* Ge(100)-(2×1) fully covered by OH–Ge–Ge–H dimers, all oriented the same way within the row, etch step (*Ge)2(*GeH)Ge(OH) + HF(g) → (*Ge)(*GeH)GeF(OH) + *GeH (HF breaking the Ge-Ge back bond), at the Ge that starts bonded to O at 1.80, Ge at 2.44, Ge at 2.45 and Ge at 2.52 Å, whose 2.44 Å bond breaks, 1.28 nm² cell: r2SCAN+rVV10 product Ge-F bond length (new bond) 1.78 angstrom, product Ge-H bond length (new bond) 1.53 angstrom